We ran PBEsol on the defect formed in silicon by removing 2 Si and inserting 1 Ni, 1 P and 2 H (structure 983027) and found that its energy relative to the starting structure is 1.01 eV.